Within WC, RhSn in #194 is found to have a calculated bandgap of 0.0 eV. Within DFT (PBEsol), Mg2PbSnTe4 in P2/m is found to have a calculated bandgap of 0.0 eV.